DFT results

With r2SCAN+rVV10, we obtain for TaCl₅/fluorinated α-Al₂O₃(0001) (15.3 bridging F nm⁻²) (molecular adsorbate, areal density 0.73 nm⁻²) a min. nonbonded d(Ta···F), Ta in adsorbate, F in surface of 3.62 angstrom and a largest adsorption-induced change in Ta-Cl bond length of 0.046 angstrom.